Simulation summary

* α-cristobalite SiO2(101) with 4.9 Q³ silanols/nm², surface O atom (bonded to Si, and to Ru of the adsorbate; accepting an H bond from O; 0.4 Å below the adsorbate-free surface's top heavy atom) beside the adsorbed product of the step O-H* + RuCp2 → O-Ru(C5H5)* + CpH, coverage 0.61 per nm²: HSE06 ΔSCF on r²SCAN+rVV10 geometries (remark: its lab check passed, but had no case like this; the product may have lower forms) E_B(O 1s) (adsorbate-free surface E_vac = 0, calibrated to one experimental line) 535.76 eV, XPS chemical shift of O 1s from the substrate component -2.20 eV